- Mo₆Ta in R-3, No. 148, (11-20) face, 17.6 Å film: HSE DOS within ~0.2 eV of EF 0.511 states/eV per atom
- Pt2Te3 in R-3c, Au substituting for Pt, 1 in 12: r²SCAN DOS within ~0.4 eV of EF 0.455 states/eV per atom